Simulation summary

[r2SCAN+rVV10//rev-vdW-DF2] MoO2Cl2* + B* -> MoO2Cl* + BCl* on Mo (111) (remark: the same calculation in rev-vdW-DF2 missed its lab check; the barrier may be too low, as DFT didn't follow the whole path): activation barrier from the separately adsorbed reactants = 0.93 eV
[RPBE//rev-vdW-DF2] CH3C(CH2)CHC(CH3)CH2O* + O* -> CH3C(CH)CHC(CH3)CH2O* + OH* on Ru (10-11): activation barrier from the separately adsorbed reactants = 1.31 eV